{"formula": "Hf2MoPt", "sg": "P4/mmm", "xc": "hybrid DFT (HSE06)", "lowest q = 0 optical phonon frequency ν_opt (minus sign if imaginary) [cm-1]": 72.84}
{"formula": "HfZr4TaN6", "sg": "P3m1", "xc": "DFT (r2SCAN)", "enthalpy of formation [eV per atom]": -1.77}